First-principles data

r²SCAN gives Ga on Zr's site next to N on O's site in monoclinic ZrO2 (space group P21/c) (in its lowest form at each charge) (remark: not checked against measurements) a defect relaxation volume in charge state +4 at E_F = E_VBM of 5.6 Å3, a trace of the relaxation volume tensor for q = +4, E_F at the CBM of 6.1 Å3, a slope of defect formation energy vs. (001) biaxial tensile strain, charge state +4, Fermi level at VBM of -67 meV/% and a formation energy strain slope, uniaxial tension ∥ [100], q = +4, E_F − E_VBM = 0 of 65 meV/%.

r²SCAN predicts that zinc- and titanium-codoped wurtzite AlN, with 8.33% and 8.33% of cation sites occupied, respectively ((0001) film, in-plane biaxial strain +3%, a single quasi-random Al40Zn4Ti4N48 configuration, best (lowest) unconstrained path found for reversing P in 48 f.u.) (remark: not checked against measurements) has a polarization switching barrier of 66.2 meV per formula unit.

r²SCAN molecular dynamics gives one impact of a neutral 35 eV Ar atom on Mo(110) + 0.5 ML O (3-fold hollow, 2×1) (along the surface normal, aiming point 0.1 Å from the uppermost Mo atom, trajectory missing O 1.1 Å above the top by 1.77 Å and O 1.1 Å above the top by 1.78 Å, 0 K slab, depth d > 0 below the host's highest atom, d < 0 above it) (remark: one trajectory, not a mean) a substrate kinetic energy E_k at 33.9 fs of 19.95 eV, a substrate kinetic energy E_k at 43.3 fs of 15.50 eV, a substrate kinetic energy E_k at 52.4 fs of 11.95 eV, a substrate kinetic energy E_k at 61.5 fs of 13.09 eV, a substrate kinetic energy E_k at 79.6 fs of 9.65 eV and a substrate kinetic energy E_k at 88.6 fs of 9.23 eV.

r²SCAN gives an ordered alloy formed by replacing 1 out of every 16 Ru atoms with Cd in Ru (ruthenium) (space group P6_3/mmc, hexagonal) (neutral Ru15Cd supercell, space group P-6m2, uniaxial tension along [0001], all other stress components relaxed) (remark: run without spin, though a magnetic state lies lower at the highest stress) a stored elastic energy at 15% elongation of 272.5 meV atom⁻¹ and a stored elastic energy at 17.5% elongation of 332.9 meV atom⁻¹.

r²SCAN ΔSCF predicts that an In atom (with a share of the trapped electrons; neighbours O at 2.08, 2.08 and 2.15 Å; nearest metal In at 2.97 Å; 2.36 Å from the defect) at an O vacancy holding one H (charge -1; as H on metal; the missing O was bonded to 4 In; nearest metals In at 1.7 Å, In at 2.4 Å, In at 2.4 Å, In at 2.8 Å and Zn at 3.4 Å) in amorphous InZnO_x (In/Zn = 5/1) (remark: not checked against measurements; a learned potential made the glass; metals trap two of the electrons, and in HSE06 such forms are almost never as stable as charge +1; without the cell's charged background, about 0.2 eV higher per unit of positive charge) has an In 3d binding energy relative to the average for indium in the defect-free film of -0.28 eV.

HSE06 predicts that interstitially incorporated O close to where the SiO2 film meets the 4H-SiC(11-20) substrate (1.1 Å into the 4H-SiC from interface 2, bonded to 2 Si at charge 0, bonded to 2 Si at charge -2) (remark: one site in one model; shallow levels aren't counted; its rebonding leaves an atom further out short of a bond; the defect moves or rebonds away from this site; its depth differs with its charge) has a stable charge state q at E_F = E_V (4H-SiC) of 0.00 e and a stable defect charge in the n-type limit (E_F = E_CBM) of 4H-SiC of -2 e.

PBEsol on HSE06 geometries gives an As dangling bond (backed by one As, one Ga and one In) with O in place of the As (charge 0; 1.5 Å into the In0.5Ga0.5As from the interface; nearest its centre are O at 0.0 Å, As at 1.8 Å and In at 2.1 Å) in a stack of Al2O3 on In0.5Ga0.5As(001) (As-term.) (remark: atoms' shifts narrowly missed their lab check; one small model of the interface; the alloy is an ordered stand-in) a defect-induced initial-state O 1s CLS of a single atom at 4.5 Å from the centre of the defect of -0.03 eV, a defect-induced initial-state O 1s CLS of a single atom at 4.6 Å from the centre of the defect of -0.04 eV and an initial-state contribution to the defect-induced Al 2p binding-energy shift ΔE_B, averaged over 2 atoms at a distance of 4.7 Å from the defect center of -0.04 eV.

r²SCAN gives Pd at the fcc Rh Σ5 (210)[001] symmetric tilt GB (Rh substitutional site, 3.6 Å off the boundary plane, 1 solute/0.81 nm²) (remark: this method missed its lab check) an E_seg vs. substitutional solute in bulk Rh (E_seg < 0: segregation favored) of -0.04 eV.

PBEsol on r²SCAN geometries gives In on Ti's site in TiSi (space group Pnma) (remark: not checked against measurements) a solution energy of In relative to bulk In and bulk Ti of 4.13 eV.

r²SCAN predicts that the Ti(La) defect in hexagonal lanthanum oxide (space group P-3m1, trigonal) (spin-polarized, total moment 1 μB at charge state +2 and 0 μB at charge state +1) (remark: one charge would lose its carrier to a band; the host itself traps this carrier about as well; this method missed its lab check) has a trap level E_t − E_v (2+/+) of -0.07 eV and a trap depth E_c − E_t (2+/+) of 4.30 eV.

r²SCAN+rVV10 predicts that an antipolar o-Hf0.5Zr0.5O2 (011) film (Pbca, freestanding, 12 cation layers thick) (clean slab, Hf and Zr on alternating planes, indexed to a 10.0 × 5.2 × 5.1 Å bulk cell) (remark: not checked against measurements) has a mean bond length of oxygen with 2 cation neighbours on the face of lower vacuum level E_vac of 2.01 Å, a Bader charge averaged over O sites bound to 2 cations on the face of lower vacuum level of -1.26 e, a mean bond length of oxygen with 3 cation neighbours on the face of lower vacuum level E_vac of 2.14 Å and a Bader charge averaged over O sites bound to 3 cations on the face of lower vacuum level of -1.32 e.

PBEsol with a finer k-mesh on r²SCAN+rVV10 geometries predicts that a shorted FeCAP made of (111)-oriented Pca21 HfO2 and Re(0001) electrodes (6 cation layers, hexagonal close-packed Re strained into lattice match with the film, sharp-interface monodomain model, P relative to Fm-3m fluorite) (remark: the same calculation in r2SCAN+rVV10 missed its lab check; includes any change in the interface's bonding) has an n-type Schottky barrier for P away from the electrode relative to P toward it of -0.16 eV.